Computed values

According to B3LYP-D4/C-PCM, the fourth transition state in the aqueous oxidation of the Ge-Si bond of Ge(OH)3-SiH3 (a cluster model of SiGe) by H2O2 (3 further explicit waters, etchant at 1 mol/L, multistep oxidation; at this point: Si-O breaks and H transfer) has a Ge–Si(leaving group) distance of 4.958 Å and a magnitude of the imaginary frequency ν‡ of 569 1/cm.